Calculated properties

PdTeI(001) [P4_2/mmc], 5.6 Å slab / PBEsol+DMFT / largest screened d-shell local moment in the paramagnetic phase 0.052 μ_B / largest unscreened (instantaneous) d-shell local moment 0.764 μ_B / quasiparticle mass renormalisation 1.020
LaCuW2O8 [P-1], P atom occupying an O lattice site (site 7 of 8), 1-in-16 replacement / PBEsol+DMFT / largest screened d-shell local moment in the paramagnetic phase 0.026 μ_B / largest unscreened (instantaneous) d-shell local moment 0.309 μ_B
Cu2PdGeSe4 [I-42m] / PBEsol+DMFT / largest screened d-shell local moment in the paramagnetic phase 0.178 μ_B / largest unscreened (instantaneous) d-shell local moment 0.851 μ_B
6H-BaFeO3 [P6_3/mmc], Ge atom occupying a Fe lattice site (site 1 of 2), 1-in-6 replacement / PBEsol+DMFT / largest screened d-shell local moment in the paramagnetic phase 4.486 μ_B / largest unscreened (instantaneous) d-shell local moment 4.541 μ_B
VW2Si6 [C222], (001) surface, 6.4 Å film / PBEsol+DMFT / largest screened d-shell local moment in the paramagnetic phase 0.323 μ_B / largest unscreened (instantaneous) d-shell local moment 1.863 μ_B / quasiparticle mass renormalisation 1.111
GeBi2Te4 [R-3m], Mo atom occupying a Ge lattice site, 1-in-4 replacement / PBEsol+DMFT / largest screened d-shell local moment in the paramagnetic phase 2.913 μ_B / largest unscreened (instantaneous) d-shell local moment 3.159 μ_B
IrCoGa2 [Fm-3m], Fe atom occupying an Ir lattice site, 1-in-8 replacement / PBEsol+DMFT / largest screened d-shell local moment in the paramagnetic phase 0.452 μ_B / largest unscreened (instantaneous) d-shell local moment 1.730 μ_B
Ti2WMoC3 [P1] / PBEsol+DMFT / largest screened d-shell local moment in the paramagnetic phase 0.062 μ_B / largest unscreened (instantaneous) d-shell local moment 1.736 μ_B